Calculated properties

compound; space group; theory; atomic volume [A^3/atom]
Cd₃Hg₂S₅; I4̄m2, No. 119; PET-OMAD-S (machine-learned potential); 25